Calculated properties

Ba4MgS5 [R-3m] (on the lattice of Ba4MgSe5) was studied in r2SCAN+D3(BJ), where its ε_∞ (isotropic average) equals 4.500, its long-wavelength index of refraction (isotropic average) equals 2.121 and its birefringence n_∥ − n_⊥ relative to the optic axis equals -0.002.

Within PET-OMat-S (machine-learned potential), Ag5SnSb [P4/mmm] (remark: doubtful: it relaxed to a cell whose proportions differ from the given one's by over 8%) is found to have a volume of 21.4 A^3/atom.